Calculated properties

| Compound | System | Theory | Remark | Vertical ionization energy [eV] | Adiabatic ionization energy (the cation is rearranged) [eV] | Vertical electron affinity [eV] | Adiabatic electron affinity [eV] | Anion vertical detachment energy [eV] |
|---|---|---|---|---|---|---|---|---|
| gaseous HfCl2(NEtMe) | name: dichloro(ethylmethylamido)hafnium | r2SCAN-D4//ωB97X-D3(BJ) | not checked against measurements | 7.01 | 6.42 | 0.60 | 0.63 | 0.83 |